First-principles data

crystal	system	method	remark	result
clean (0001) facet of Ru	tricarbonyl(trimethylenemethane)ruthenium adsorbed on a full inhibitor layer of acetone (bound by acetone → C3H5O* + ½ H2; 4.4 per nm²), less one molecule per cell,, 1.57 nm² surface unit cell	r2SCAN+rVV10	it binds more strongly between the inhibitors	shortest distance from the molecule's H to an inhibitor's H 2.15 Å; height of the precursor's Ru above the undisturbed layer's top heavy atom 2.1 Å; net Bader charge of the adsorbed molecule -0.03 e
clean (111) facet of Cu	(tert-butylimido)tris(dimethylamido)tantalum adsorbed on a full inhibitor layer of butanethiol (bound by BuSH → C4H9S* + ½ H2; 6.1 per nm²), less one molecule per cell,, 1.48 nm² surface unit cell	r2SCAN+rVV10	-	shortest distance from the molecule's H to an inhibitor's H 2.15 Å; height of the precursor's Ta above the undisturbed layer's top heavy atom 3.3 Å; net Bader charge of the adsorbed molecule 0.01 e